First-principles data

| formula | space group | case | method | result |
|---|---|---|---|---|
| AlBN2 | Cm | (010) surface, 6.8 Å film | SevenNet-0 (machine-learned potential) | surface formation energy 1.39 J m⁻² |
| Al2Cu2Pt | - | film, in (001) orientation,, about 13 Å thick ({110} on the underlying tetragonal axes) | r2SCAN | workfunction 3.79 eV |
| HfMoN2 | P-6m2 | (11-20) surface, 6.0 Å film | SevenNet-l3i5 (machine-learned potential) | surface formation energy 1.69 J m⁻² |
| hexagonal ThNa2F6 | P-62m | (10-10) surface plane, 15.6 Å film | PBEsol | surface formation energy 0.26 J m⁻² |
| SrZn2Si2 | Imm2 | (010) surface, 6.6 Å film | PBE | average nearest-neighbor distance 2.653 Å; distance between the top and bottom atomic planes of the slab 4.627 Å; shortest interatomic contact 2.450 Å |
| In2BiTe3 | - | (10-10) film, about 8 Å thick ({211} on the underlying cubic axes) | PBEsol | computed bandgap energy 0.00 eV |
| W2Se3Te | C2/m | sheet, 1 layer | r2SCAN+D3(BJ) | cleavage energy Ecl 0.44 J m⁻² |
| trigonal Ti3O | P-31c | oxygen-site chlorine (site 1 of 2), 1 in 12 | PBE | computed E_LUMO − E_HOMO 0.000 eV |